DFT results

PBEsol run on wurtzite-structure AlN with 6.25% cation-site occupancy by germanium and 2.08% charge-compensating metal-site vacancies, fully relaxed, single Al44Ge3N48 SQS (remark: the same calculation in r2SCAN+rVV10 missed its lab check) finished: thickness coupling coefficient kt² = 7.8 %